First-principles data

According to MACE-MPA-0 (machine-learned potential), Cu2SiO4 in I-42d, no. 122 has a lowest Γ-point phonon frequency excluding acoustic modes (imaginary reported as negative) of 83.66 1/cm.
At the r2SCAN level, Mg4STe3 in R3m, no. 160 shows a lowest Γ-point phonon frequency excluding acoustic modes (imaginary reported as negative) of 33.00 1/cm.
According to HSE06, V2CAl in R-3m, no. 166 has a lowest Γ-point phonon frequency excluding acoustic modes (imaginary reported as negative) of 179.5 1/cm.
According to PBEsol, TaLaAsO in P4/nmm, no. 129 has a lowest Γ-point phonon frequency excluding acoustic modes (imaginary reported as negative) of 64.79 1/cm.
At the r2SCAN level, AlB4P5 in R3m, no. 160 shows a lowest Γ-point phonon frequency excluding acoustic modes (imaginary reported as negative) of 103.8 1/cm.
According to PBEsol, the Hf-Ru-Ni-Zn compound HfRuNiZn in Pmmm, no. 47 has a lowest Γ-point phonon frequency excluding acoustic modes (imaginary reported as negative) of 137.6 1/cm, an electron-phonon coupling parameter of 0.107 and a mean free path of electrons at 300 K of 24.06 nm.
At the r2SCAN level, VAg2PO6 in C2/m, no. 12 (2 GPa) shows a lowest Γ-point phonon frequency excluding acoustic modes (imaginary reported as negative) of 11.14 1/cm, an average ε_∞ of 4.694 and an orientationally averaged refractive index in the long-wavelength limit of 2.167.
According to GFN1-xTB (tight binding), 1T-PtS2 in P-3m1, no. 164 (+1.5% equibiaxial strain in (10-10)) has a lowest Γ-point phonon frequency excluding acoustic modes (imaginary reported as negative) of 184.7 1/cm.
According to r2SCAN, AgC2N3 in Pnma, no. 62 (uniaxial strain ε = -1% along [001]) has a lowest Γ-point phonon frequency excluding acoustic modes (imaginary reported as negative) of -41.19 1/cm, an average ε_∞ of 3.435 and an orientationally averaged refractive index in the long-wavelength limit of 1.853.
At the r2SCAN level, Cd5S3Se2 in I-4m2, no. 119 (uniaxial strain ε = +2% along [001]) shows a lowest Γ-point phonon frequency excluding acoustic modes (imaginary reported as negative) of 35.76 1/cm.
According to SG4, the Ba-Mg-Cu compound BaMg2Cu2 in I4/mmm, no. 139 has a lowest Γ-point phonon frequency excluding acoustic modes (imaginary reported as negative) of 97.02 1/cm.
At the MACE-MPA-0 (machine-learned potential) level, TiAg3Se4 in P-43m shows a lowest Γ-point phonon frequency excluding acoustic modes (imaginary reported as negative) of 32.94 1/cm.
According to PBEsol, the yttrium gallium nitride YGaN2 in P-4m2, no. 115 has a lowest Γ-point phonon frequency excluding acoustic modes (imaginary reported as negative) of 161.3 1/cm, an average ε_∞ of 7.203, a lattice thermal conductivity at 300 K, averaged over x, y and z of 20.37 W m-1 K-1, a κ_L (⊥ c, 300 K) of 24.74 W m-1 K-1, a lattice thermal conductivity in the c direction at 300 K of 11.63 W m-1 K-1 and an isotopically pure lattice thermal conductivity κ_pure at 300 K, averaged over x, y and z of 20.57 W m-1 K-1.
According to PET-MAD-S 1.6 (machine-learned potential), TiZrGe2Sb2 in P4mm, no. 99 has a lowest Γ-point phonon frequency excluding acoustic modes (imaginary reported as negative) of 92.73 1/cm.
At the PBEsol level, orthorhombic NiGe (+2% uniaxial deformation along [001], cell otherwise fixed) shows a lowest Γ-point phonon frequency excluding acoustic modes (imaginary reported as negative) of 102.0 1/cm.
According to HSE06, ZnMgSi2Sb3P in P1, no. 1 (+1.6% uniaxial deformation along [001], cell otherwise fixed) has a lowest Γ-point phonon frequency excluding acoustic modes (imaginary reported as negative) of 63.89 1/cm.
At the SOGGA level, the cesium potassium zinc phosphide Cs2K2ZnP2 in R-3m, no. 166 shows a lowest Γ-point phonon frequency excluding acoustic modes (imaginary reported as negative) of 40.51 1/cm.
According to PBEsol, the lead hafnium oxide PbHfO3 in R3m, no. 160 (5 GPa) has a lowest Γ-point phonon frequency excluding acoustic modes (imaginary reported as negative) of 66.42 1/cm.
According to PBEsol, the beryllium copper indium telluride Be2CuInTe4 in I-42m, no. 121 has a lowest Γ-point phonon frequency excluding acoustic modes (imaginary reported as negative) of 66.92 1/cm.
At the PBEsol level, the cesium rubidium sodium phosphide CsRb2Na3P2 in R-3m, no. 166 shows a lowest Γ-point phonon frequency excluding acoustic modes (imaginary reported as negative) of -32.59 1/cm.
At the PET-OMat-S (machine-learned potential) level, the Ni-Ir compound Ni2Ir in P-6m2, no. 187 shows a lowest Γ-point phonon frequency excluding acoustic modes (imaginary reported as negative) of 52.05 1/cm.
At the r2SCAN level, Sn2CN4 in Aea2, no. 41 (+2.4% uniaxial deformation along [001], cell otherwise fixed) shows a lowest Γ-point phonon frequency excluding acoustic modes (imaginary reported as negative) of 36.38 1/cm, an average ε_∞ of 4.060 and an orientationally averaged refractive index in the long-wavelength limit of 2.015.
According to SevenNet-0 (machine-learned potential), the molybdenum niobium tungsten carbide MoNbW2C2 in Pm, no. 6 has a lowest Γ-point phonon frequency excluding acoustic modes (imaginary reported as negative) of 100.3 1/cm.
According to MACE-MPA-0 (machine-learned potential), PbSe2 in I4/mcm (at 1 GPa) has a lowest Γ-point phonon frequency excluding acoustic modes (imaginary reported as negative) of -33.24 1/cm.